Computed values

Cu2MgSiSe2S2 [Fmm2] by r2SCAN shifted to the HSE06 gap → calculated onset energy in excess of the band gap Eg 0.10 eV, direct absorption edge (α = 10 μm⁻¹) 3.42 eV, absorption coefficient at 589 nm from direct transitions 0.00 per μm, ideal solar cell efficiency for a 0.5 μm thick absorber with direct absorption only 11.4 %
calcium ruthenium oxide (Ca4RuO6) [R-3c] by r2SCAN shifted to the HSE06 gap → calculated onset energy in excess of the band gap Eg 0.21 eV, direct absorption edge (α = 10 μm⁻¹) 3.07 eV, absorption coefficient at 589 nm from direct transitions 0.86 per μm, ideal solar cell efficiency for a 0.5 μm thick absorber with direct absorption only 13.3 %